Computed values

Q: What does PBEsol give for TaNb2O6 (#136)?
A: The bulk modulus is 246 GPa.

Task: estimate the optB86b-vdW result for a neutral Ni vacancy (site 2 of 3) in VNi7 (P-6m2) (24-atom cell).
Answer: density of states within about 0.4 eV of the Fermi level 1.549 states/eV per atom

Task: estimate the r²SCAN0 result for Ga4NPAs2 (#121).
Answer: calculated band gap 1.91 eV

Task: estimate the PBEsol result for the (110) surface of BaAg2SiSe2Te2 (Fmm2) (7.3 Å film).
Answer: calculated smallest direct gap 1.453 eV

Q: What does MS1 give for SrPd2Bi (#33) (remark: doubtful: it includes the strain energy of another functional's geometry)?
A: The formation energy is -0.67 eV per atom.

Task: estimate the PET-OMAD-S (machine-learned potential) result for Ba6Se4S (#12).
Answer: bulk modulus 34 GPa

Task: estimate the MS2 result for K2SiF2Br2Cl2 (#69).
Answer: calculated band gap 4.56 eV

Q: What does HSE06 give for Ag8Cu (#2) (remark: doubtful: it includes the strain energy of another functional's geometry)?
A: The formation energy is 0.03 eV per atom.

Q: What does HSE06 give for the Rh4Pd(0 0 1) surface (#71) (t_film = 20.2 Å) (remark: doubtful: it includes the strain energy of another functional's geometry)?
A: The surface energy is 2.57 J/m².

Task: estimate the HSE06+D3(BJ) result for Bi_Te (site 2 of 3) in Zr2Ti2Se5Te3 (#1) (sublattice concentration 1/9) (remark: doubtful: it includes the strain energy of another functional's geometry).
Answer: substitution energy 1.57 eV

Q: What does r²SCAN+D3(BJ) give for the Zr2TiN2(0 0 1) surface (#12) (t_film = 11.3 Å)?
A: The density of states within about 0.2 eV of the Fermi level is 0.534 states/eV per atom.

Task: estimate the PBEsol result for Pt_Co (14-fold site) in Co5Al6 (#12) (sublattice concentration 1/15).
Answer: substitution energy -0.64 eV

Task: estimate the PBEsol+DMFT result for Ru2NiGa3 (#123).
Answer: largest lasting moment of a d shell in the paramagnet 0.108 μB, largest instantaneous moment of a d shell 1.436 μB and mass enhancement of the quasiparticles 1.189

Q: What does PBEsol give for Ti2NiAu (P4mm)?
A: The elastic constant C13 is 136.3 GPa, the elastic constant C33 is 221.8 GPa, the elastic constant C44 is 94.42 GPa, the Poisson's ratio (Hill average) is 0.321, the longitudinal speed of sound in a polycrystal is 5.019 km/s and the transverse speed of sound in a polycrystal is 2.575 km/s.

Task: estimate the HSE06 result for La_Y (next to 8 Mg and 6 Y) in SrMg5Y4 (#123) (sublattice concentration 1/16).
Answer: substitution energy 0.01 eV

Task: estimate the WC result for the (001) surface of Nb2Mo (I4/mmm) (19.4 Å film).
Answer: calculated band gap 0.00 eV

Q: What does HSE06 give for the double perovskite LiLa2NbO6(0 1 0) surface (t_film = 8.6 Å)?
A: The calculated smallest direct gap is 4.904 eV.

Task: estimate the HSE06 result for Cu_Al^0 (next to 8 Al and 4 W) in W2RuCuAl4 (#25) (calculated in a cell of 32 atoms).
Answer: density of states within about 0.4 eV of the Fermi level 0.431 states/eV per atom

Q: What does PET-OMat-S (machine-learned potential) give for Ir2Ni5Pt7Ag2 (I-42m)?
A: The transverse speed of sound in a polycrystal is 2.022 km/s and the elastic Debye temperature is 278.5 K.

Task: estimate the r²SCAN result for the Co2AgAl(11-20) surface (#156) (t_film = 4.0 Å).
Answer: mean distance to the nearest neighbour 2.430 Å, distance between the film's outermost nuclei 2.955 Å and shortest distance between two atoms 2.217 Å

Task: estimate the MS-B86bl result for an atomically thin sheet of TaNbCSe2 (#156) (2 ML) (remark: doubtful: the differences between the cells may be largely numerical noise or rounding).
Answer: work function 4.91 eV

Task: estimate the SOGGA result for Zr substituting for Ti (14-fold site) in HfTi3Al2 (P-3m1) (11.1% Zr).
Answer: density of states within about 0.4 eV of the Fermi level 0.962 states/eV per atom

Task: estimate the HSE12s result for a (0 0 1)-oriented surface of thallous triiodide (TlI3) (#62) (t_film = 9.6 Å).
Answer: calculated smallest direct gap 2.724 eV

Task: estimate the HSE06 result for a neutral Cr vacancy (site 2 of 2) in SrCaCr2O8 (I-4m2) (36-atom cell, from the pure elements) (remark: doubtful).
Answer: formation energy 14.95 eV

Task: estimate the vdW-DF2 result for As_Cu^0 (4-fold site) in La2Cu3AuAs4 (#115) (40 atoms per supercell, pure elements as reference) (remark: doubtful: it includes the strain energy of another functional's geometry).
Answer: formation energy 2.47 eV

Task: estimate the PBEsol+DMFT result for distrontium copper trioxide (Sr2CuO3) (#71).
Answer: largest lasting moment of a d shell in the paramagnet 0.140 μB and largest instantaneous moment of a d shell 0.760 μB

Task: estimate the r²SCAN result for the (11-20) surface of Ru2RhCo3 (P3m1) (3.9 Å film).
Answer: calculated band gap 0.00 eV

Q: What does r²SCAN give for Be3ZnTeS3 (#160)?
A: The calculated band gap is 2.04 eV.

Task: estimate the PBEsol result for CuGaAl (#129).
Answer: formation energy -0.15 eV per atom

Task: estimate the PBEsol+D3(BJ) result for I_Se (next to 2 Hg and 2 Zn) in HgZn2SSe2 (#8) (sublattice concentration 1/12).
Answer: calculated widest gap near the Fermi level 0.372 eV and calculated gap between filled and empty levels 0.000 eV

Q: What does r²SCAN give for Ni_Ir in D019 WIr3 (#194) (sublattice concentration 1/18)?
A: The density of states within about 0.4 eV of the Fermi level is 0.574 states/eV per atom.

Task: estimate the HSE12s result for Dy_Lu in scheelite-type lutetium vanadate (#88) (25% Dy-doped).
Answer: net spin moment of the cell 5 μB and largest spin moment on one atom 4.925 μB